{"formula": "Cs1 F3 Pd1", "sg": "Pm-3m", "xc": "DFT-r2SCAN", "mean Bader charge (Cs) [e]": 0.92, "mean Bader charge (Pd) [e]": 1.28, "mean Bader charge (F) [e]": -0.73}
{"formula": "C₁₀H₈O₆Zn", "sg": "C2/c", "xc": "r²SCAN+rVV10", "mean Bader charge (Zn) [e]": 1.43, "mean Bader charge (H) [e]": 0.07, "mean Bader charge (C) [e]": 0.54, "mean Bader charge (O) [e]": -1.22}
{"formula": "TlAc(SeO4)2", "sg": "C2/m", "xc": "DFT-r2SCAN", "mean Bader charge (Tl) [e]": 0.89, "mean Bader charge (Ac) [e]": 2.45, "mean Bader charge (Se) [e]": 2.96, "mean Bader charge (O) [e]": -1.16}
{"formula": "La6Ag2In", "sg": "Immm", "xc": "DFT-r2SCAN", "mean Bader charge (La) [e]": 0.77, "mean Bader charge (Ag) [e]": -1.40, "mean Bader charge (In) [e]": -1.84}
{"formula": "Au3 Ba6 Br2 I1", "sg": "C2/m", "xc": "r²SCAN+rVV10", "mean Bader charge (Ba) [e]": 1.26, "mean Bader charge (Au) [e]": -1.62, "mean Bader charge (I) [e]": -0.88, "mean Bader charge (Br) [e]": -0.90}
{"formula": "Bi2 Fe1 O6 Y1", "sg": "R3", "xc": "r²SCAN+U", "mean Bader charge (Y) [e]": 2.20, "mean Bader charge (Bi) [e]": 1.89, "mean Bader charge (Fe) [e]": 1.92, "mean Bader charge (O) [e]": -1.32}
{"formula": "Al1 Na3 Se3", "sg": "P2₁/c", "xc": "r²SCAN+rVV10", "mean Bader charge (Na) [e]": 0.86, "mean Bader charge (Al) [e]": 2.22, "mean Bader charge (Se) [e]": -1.60}
{"formula": "Ba2Mg2B2TeO10", "sg": "Cmce", "xc": "DFT-r2SCAN", "mean Bader charge (Ba) [e]": 1.62, "mean Bader charge (Mg) [e]": 1.78, "mean Bader charge (B) [e]": 2.41, "mean Bader charge (Te) [e]": 3.37, "mean Bader charge (O) [e]": -1.50}
{"formula": "K2 O8 Pd1 S2", "sg": "P-1", "xc": "DFT-r2SCAN", "mean Bader charge (K) [e]": 0.90, "mean Bader charge (Pd) [e]": 1.01, "mean Bader charge (S) [e]": 4.04, "mean Bader charge (O) [e]": -1.36}
{"formula": "Ba2 P2 Zn1", "sg": "Cmc2₁", "xc": "r²SCAN+rVV10", "mean Bader charge (Ba) [e]": 1.32, "mean Bader charge (Zn) [e]": 0.40, "mean Bader charge (P) [e]": -1.52}
{"formula": "Ba2 Si4 Zn3", "sg": "C2/m", "xc": "DFT-r2SCAN", "mean Bader charge (Ba) [e]": 1.20, "mean Bader charge (Zn) [e]": 0.11, "mean Bader charge (Si) [e]": -0.68}
{"formula": "Ag9 Ga1 Zn2", "sg": "P4/mmm", "xc": "DFT-r2SCAN", "mean Bader charge (Ag) [e]": -0.10, "mean Bader charge (Zn) [e]": 0.33, "mean Bader charge (Ga) [e]": 0.26}